Computed values

According to r2SCAN with spin–orbit coupling, holes in Ba4OCl6 (P63mc) (remark: The holes are so heavy that they may hop rather than move in bands, which the calculation assumes) has a thermopower S with 1e+18 carriers/cm³ at 900 K of 814 μV/K, a thermopower S with 1e+19 carriers/cm³ at 900 K of 615 μV/K, a thermopower S with 1e+20 carriers/cm³ at 900 K of 417 μV/K and a thermopower S with 1e+21 carriers/cm³ at 900 K of 214 μV/K.
At the HSE06 with spin–orbit coupling level, electron carriers in Ba2 O5 Te1 (C2/c) shows a thermopower S with 1e+18 carriers/cm³ at 900 K of -560 μV/K, a thermopower S with 1e+19 carriers/cm³ at 900 K of -364 μV/K, a thermopower S with 1e+20 carriers/cm³ at 900 K of -179 μV/K and a thermopower S with 1e+21 carriers/cm³ at 900 K of -55 μV/K.
According to HSE06 with spin–orbit coupling, holes in SrAgP (P63/mmc) has a thermopower S with 1e+18 carriers/cm³ at 900 K of 481 μV/K, a thermopower S with 1e+19 carriers/cm³ at 900 K of 332 μV/K and a thermopower S with 1e+20 carriers/cm³ at 900 K of 154 μV/K.
According to r2SCAN with spin–orbit coupling, electron carriers in yttrium fluoride (YF₃) (P3̄c1) (remark: The electrons are so heavy that they may hop rather than move in bands, which the calculation assumes) has a thermopower S with 1e+18 carriers/cm³ at 900 K of -857 μV/K, a thermopower S with 1e+19 carriers/cm³ at 900 K of -659 μV/K, a thermopower S with 1e+20 carriers/cm³ at 900 K of -461 μV/K and a thermopower S with 1e+21 carriers/cm³ at 900 K of -261 μV/K.
According to HSE06 with spin–orbit coupling, electron carriers in Al1 Ba2 Li1 S4 (P2₁/m) has a thermopower S with 1e+18 carriers/cm³ at 900 K of -553 μV/K, a thermopower S with 1e+19 carriers/cm³ at 900 K of -356 μV/K and a thermopower S with 1e+20 carriers/cm³ at 900 K of -171 μV/K.
At the r2SCAN with spin–orbit coupling level, valence-band holes in beta-lutetium pyrosilicate shows a thermopower S with 1e+18 carriers/cm³ at 900 K of 869 μV/K, a thermopower S with 1e+19 carriers/cm³ at 900 K of 671 μV/K, a thermopower S with 1e+20 carriers/cm³ at 900 K of 473 μV/K and a thermopower S with 1e+21 carriers/cm³ at 900 K of 276 μV/K.
According to r2SCAN with spin–orbit coupling, electrons in BaAg2SnSe2S2 (C2) (remark: The undoped crystal's own electrons and holes change the coefficient by 10 μV/K or more up to 10¹⁸ per cm³ at 900 K, and the second set's often at heavier doping and lower temperature too. Those values hang on the gap, and on giving electrons and holes the same relaxation time. r2SCAN usually makes a gap too narrow. HSE06 gives these bands a gap of 1.14 eV) has a thermopower S with 1e+18 carriers/cm³ at 900 K of -293 μV/K, a thermopower S with 1e+19 carriers/cm³ at 900 K of -304 μV/K, a thermopower S with 1e+20 carriers/cm³ at 900 K of -145 μV/K and a thermopower S with 1e+21 carriers/cm³ at 900 K of -73 μV/K.
According to HSE06 with spin–orbit coupling, valence-band holes in Au2 O4 Zn1 (I4₁/a) has a thermopower S with 1e+18 carriers/cm³ at 900 K of 788 μV/K, a thermopower S with 1e+19 carriers/cm³ at 900 K of 589 μV/K, a thermopower S with 1e+20 carriers/cm³ at 900 K of 391 μV/K and a thermopower S with 1e+21 carriers/cm³ at 900 K of 189 μV/K.
At the HSE06 with spin–orbit coupling level, holes in Li2Sn(OH)6 (P21/c) (remark: The holes are so heavy that they may hop rather than move in bands, which the calculation assumes) shows a thermopower S with 1e+18 carriers/cm³ at 900 K of 853 μV/K, a thermopower S with 1e+19 carriers/cm³ at 900 K of 654 μV/K, a thermopower S with 1e+20 carriers/cm³ at 900 K of 456 μV/K and a thermopower S with 1e+21 carriers/cm³ at 900 K of 260 μV/K.
According to HSE06 with spin–orbit coupling, electron carriers in Ca2 O7 Si2 Zn1 (P4̄2₁m) has a thermopower S with 1e+18 carriers/cm³ at 900 K of -540 μV/K, a thermopower S with 1e+19 carriers/cm³ at 900 K of -343 μV/K and a thermopower S with 1e+20 carriers/cm³ at 900 K of -160 μV/K.
At the HSE06 with spin–orbit coupling level, valence-band holes in Al1 F1 O4 S1 (C2/c) shows a thermopower S with 1e+18 carriers/cm³ at 900 K of 822 μV/K, a thermopower S with 1e+19 carriers/cm³ at 900 K of 624 μV/K, a thermopower S with 1e+20 carriers/cm³ at 900 K of 426 μV/K and a thermopower S with 1e+21 carriers/cm³ at 900 K of 230 μV/K.
According to r2SCAN with spin–orbit coupling, valence-band holes in tungsten sulfoselenide (WSeS) (P3̄m1) (remark: The undoped crystal's own electrons and holes change the coefficient by 10 μV/K or more up to 10¹⁸ per cm³ at 900 K, and the second set's often at heavier doping and lower temperature too. Those values hang on the gap, and on giving electrons and holes the same relaxation time. r2SCAN usually makes a gap too narrow. HSE06 gives these bands a gap of 1.33 eV) has a thermopower S with 1e+18 carriers/cm³ at 900 K of 365 μV/K, a thermopower S with 1e+19 carriers/cm³ at 900 K of 401 μV/K, a thermopower S with 1e+20 carriers/cm³ at 900 K of 214 μV/K and a thermopower S with 1e+21 carriers/cm³ at 900 K of 87 μV/K.